Task: estimate the ωB97M-V//ωB97X-D3(BJ) result for bond scission in a free Hf(NCO) molecule yielding Hf and NCO (remark: not checked against measurements; an atom's spin-orbit lowering may be too small).
Answer: bond dissociation energy at 0 K 5.23 eV

Q: What does ωB97M-V//ωB97X-D3(BJ) give for the gas-phase dissociation Pd(allyl)(OH) → Pd(OH) + allyl (remark: not checked against measurements; unsure, as CCSD(T) disagrees)?
A: The bond dissociation energy at 0 K is 2.51 eV.

Task: estimate the PBE0-D3(BJ)//ωB97X-D3(BJ) result for the gas-phase dissociation SbCl2(OMe) → SbCl(OMe) + Cl (remark: not checked against measurements).
Answer: bond dissociation energy at 0 K 3.55 eV

Task: estimate the ωB97M-V//ωB97X-D3(BJ) result for the PtCl2 + CO dissociation channel of the isolated PtCl2(CO) molecule (remark: not checked against measurements).
Answer: bond dissociation energy at 0 K 1.49 eV

Q: What does ωB97M-V//ωB97X-D3(BJ) give for the gas-phase dissociation CCl3O → COCl2 + Cl (parent molecule: trichloromethoxy radical) (remark: not checked against measurements)?
A: The bond dissociation energy at 0 K is -0.63 eV.

Q: What does r2SCAN-D4//ωB97X-D3(BJ) give for the gas-phase dissociation FeCpCl → FeCp + Cl (remark: not checked against measurements; a ground state's spin is unsure)?
A: The bond dissociation energy at 0 K is 4.79 eV.

Task: estimate the CCSD(T)//ωB97X-D3(BJ) result for the vapor-phase elimination of atomic F from CH2FCHF2 to give CHF2CH2 (parent molecule: 1,1,2-trifluoroethane) (remark: not checked against measurements).
Answer: bond dissociation energy at 0 K 4.73 eV

Task: estimate the B2GP-PLYP-D3(BJ)//ωB97X-D3(BJ) result for the gas-phase dissociation GaMe(tBu) → Ga(tBu) + CH3 (remark: not checked against measurements).
Answer: bond dissociation energy at 0 K 1.43 eV

Q: What does ωB97M-V//ωB97X-D3(BJ) give for the gas-phase dissociation AlMe(PH3) → Al(PH3) + CH3 (remark: not checked against measurements)?
A: The bond dissociation energy at 0 K is 2.97 eV.

Task: estimate the r2SCAN-D4//ωB97X-D3(BJ) result for the gas-phase dissociation Ru(CO)2(CNMe) → Ru(CO)(CNMe) + CO (CNMe: methyl isocyanide) (remark: not checked against measurements; a ground state's spin is unsure).
Answer: bond dissociation energy at 0 K 2.01 eV

Task: estimate the B2GP-PLYP-D3(BJ)//ωB97X-D3(BJ) result for the vapor-phase elimination of atomic H from WHF to give WF (remark: not checked against measurements).
Answer: bond dissociation energy at 0 K 3.07 eV

Q: What does r2SCAN-D4//ωB97X-D3(BJ) give for the gas-phase dissociation Si(CH2Ph)(OMe)3 → Si(OMe)3 + CH2Ph (remark: not checked against measurements)?
A: The bond dissociation energy at 0 K is 3.25 eV.

Task: estimate the B2GP-PLYP-D3(BJ)//ωB97X-D3(BJ) result for the gas-phase dissociation Sn(SiMe3)Cl3 → Sn(SiMe3)Cl2 + Cl (remark: not checked against measurements).
Answer: bond dissociation energy at 0 K 3.67 eV

Task: estimate the B2GP-PLYP-D3(BJ)//ωB97X-D3(BJ) result for the gas-phase dissociation CuCp(PMe3) → Cu(PMe3) + Cp (remark: not checked against measurements).
Answer: bond dissociation energy at 0 K 3.90 eV

Q: What does CCSD(T)//ωB97X-D3(BJ) give for the gas-phase dissociation InH2(tBu) → InH2 + tBu (remark: not checked against measurements)?
A: The bond dissociation energy at 0 K is 2.30 eV.

Task: estimate the B2GP-PLYP-D3(BJ)//ωB97X-D3(BJ) result for the gas-phase dissociation SnMe3(SiMe3) → SnMe3 + SiMe3 (remark: not checked against measurements).
Answer: bond dissociation energy at 0 K 2.98 eV